compound  system  functional  remark  Ir 4f7/2 core-electron binding energy (CEBE) from E<sub>F</sub> on a scale anchored to one measured line [eV]  Ir 4f7/2 BE shift from the substrate signal [eV]  Ir 4f7/2 initial-state shift vs. the substrate line [eV]  Ir 4f7/2 core-level shift from the substrate line (final-state part only) [eV]
adsorbate-free Ir(111)  surface Ir atom (bonded to 9 Ir, and to Ga of the adsorbate; level with the adsorbate-free surface's top heavy atom; one of 3 alike) beside the adsorbed product of the step GaMe3 → GaMe2* + Me*, surface concentration Γ = 0.98 nm⁻²  r2SCAN ΔSCF on r2SCAN+rVV10 geometries  its lab check passed, but had no case like this; the product may have lower forms  60.33  -0.48  -0.50  0.02